w-AlN, C_N-Sc_Al complex, lowest formation energy configuration for each q / HSE06 hybrid DFT (remark: a doubtful electronic state; its two charges lie on unlike sites or axes; not checked against measurements) / (+3/0) charge transition level above the VBM at -1.5% hydrostatic volume change 0.453 eV / (+3/0) charge transition level above the VBM at +1.5% hydrostatic volume change 0.515 eV / thermodynamic transition level ε(+3/0) relative to the valence band maximum under -2% biaxial strain in the (001) plane 0.606 eV / thermodynamic transition level ε(+3/0) relative to the valence band maximum under +2% biaxial strain in the (001) plane 0.385 eV / CTL (+3/0) from the valence band edge at -1% strain, [100] uniaxial loading, most favourable orientation 0.525 eV / CTL (+3/0) from the valence band edge at +1% strain, [100] uniaxial loading, most favourable orientation 0.471 eV
rutile SnO2 [P42/mnm], In on Sn's site next to Sb on Sn's site, in its lowest form at each charge / HSE06 hybrid DFT (remark: the supercell may bias an open shell's anisotropy; not checked against measurements) / (+1/0) charge transition level above the VBM at -1.5% hydrostatic volume change 0.250 eV / (+1/0) charge transition level above the VBM at +1.5% hydrostatic volume change 0.292 eV / thermodynamic transition level ε(+1/0) relative to the valence band maximum under -2% biaxial strain in the (001) plane 0.252 eV / thermodynamic transition level ε(+1/0) relative to the valence band maximum under +2% biaxial strain in the (001) plane 0.304 eV / thermodynamic transition level ε(+1/0) relative to the valence band maximum, uniaxial stress along [100] giving -1% strain 0.271 eV / thermodynamic transition level ε(+1/0) relative to the valence band maximum, uniaxial stress along [100] giving +1% strain 0.276 eV
monoclinic ZrO2, F_O-Sc_Zr complex, lowest formation energy configuration for each q / HSE06 hybrid DFT (remark: the supercell may bias an open shell's anisotropy; not checked against measurements) / (+1/0) charge transition level above the VBM at -1.5% hydrostatic volume change 0.320 eV / (+1/0) charge transition level above the VBM at +1.5% hydrostatic volume change 0.345 eV / thermodynamic transition level ε(+1/0) relative to the valence band maximum under -2% biaxial strain in the (001) plane 0.362 eV / thermodynamic transition level ε(+1/0) relative to the valence band maximum under +2% biaxial strain in the (001) plane 0.357 eV / thermodynamic transition level ε(+1/0) relative to the valence band maximum, uniaxial stress along [100] giving -1% strain 0.338 eV / thermodynamic transition level ε(+1/0) relative to the valence band maximum, uniaxial stress along [100] giving +1% strain 0.319 eV
baddeleyite-type HfO2, N_O-N_O complex, lowest formation energy configuration for each q / HSE06 hybrid DFT (remark: the spin is unsure; the supercell may bias an open shell's anisotropy; its two charges lie on unlike sites or axes; not checked against measurements) / (+3/+2) charge transition level above the VBM at -1.5% hydrostatic volume change 2.092 eV / (+3/+2) charge transition level above the VBM at +1.5% hydrostatic volume change 2.123 eV / thermodynamic transition level ε(+3/+2) relative to the valence band maximum under -2% biaxial strain in the (001) plane 2.180 eV / thermodynamic transition level ε(+3/+2) relative to the valence band maximum under +2% biaxial strain in the (001) plane 2.060 eV / thermodynamic transition level ε(+3/+2) relative to the valence band maximum, uniaxial stress along [100] giving -1% strain 2.112 eV / thermodynamic transition level ε(+3/+2) relative to the valence band maximum, uniaxial stress along [100] giving +1% strain 2.079 eV